Computed values

amorphous InGaZnO4, Ga atom (bonded to 4 O; 3.73 Å from the defect) at an O vacancy (charge 0; the missing O was bonded to 3 In and 1 Zn; nearest metals In at 1.7 Å, Zn at 1.7 Å, In at 2.3 Å, In at 2.6 Å and Ga at 3.6 Å) by HSE06 on r2SCAN geometries (remark: such values missed their lab check; a learned potential made the glass) => gallium-71 quadrupolar coupling C_Q 11.5 MHz